First-principles data

VSiF6 (space group No. 148) by r²SCAN+U => gap slope with pressure 44.1 meV/GPa, calculated gap slope with log volume -1.33 eV, calculated least direct gap slope with log volume -2.08 eV, log moment slope with log volume -0.01, hydrostatic bulk modulus 30.2 GPa